Calculated properties

Q: What does r2SCAN+rVV10 give for MoO2Cl2 adsorbed on a full inhibitor layer of iodoethane (bound by EtI + H* → C2H5* + HI; 4.5 per nm²), less one molecule per cell, on a-Al$_{2}$O$_{3}$ (7.2 OH/nm²) (1.11 nm² cell) (remark: not checked against measurements; one patch of a glass that a learned potential made; the slab has a lower form)?
A: The molecular adsorption energy (negative if bound) is -1.18 eV.

Task: estimate the r2SCAN+rVV10 result for methoxo(methyl)bis(methylcyclopentadienyl)hafnium adsorbed on a full inhibitor layer of bis(dimethylamino)dimethylsilane (bound by SiMe2(NMe2)2 + H* → SiC4H12N* + C2H7N; 1.7 per nm²) on a-HfO$_{2}$ (6.7 OH/nm²) (1.19 nm² cell) (remark: not checked against measurements; one patch of a glass that a learned potential made).
Answer: molecular adsorption energy (negative if bound) -0.70 eV

Q: What does rev-vdW-DF2//r2SCAN+rVV10 give for HfCl4 adsorbed on a full inhibitor layer of diethyl disulfide (bound by Et2S2 → 2 C2H5S*; 2.7 per nm²) on bare W(110) (1.48 nm² cell) (remark: not checked against measurements)?
A: The molecular adsorption energy (negative if bound) is -0.43 eV.

Task: estimate the rev-vdW-DF2//r2SCAN+rVV10 result for tetrakis(dimethylamido)hafnium adsorbed on a full inhibitor layer of trimethoxy(propyl)silane (bound by Si(nPr)(OMe)3 → SiC5H13O2* + CH3O*; 1.7 per nm²), less one molecule per cell, on TiN (100), bare (1.78 nm² cell) (remark: not checked against measurements; its electronic state is in doubt).
Answer: molecular adsorption energy (negative if bound) -0.90 eV